DFT results

[DFT-PBEsol] orthorhombic SnV2 (space group Cmcm) (remark: doubtful: the cells may differ in a second way, such as a distortion that only some of them made, so their differences needn't come from the stated change): n at 589 nm = 4.039, n at 193 nm = 1.682, Im(ñ) at 193 nm = 2.514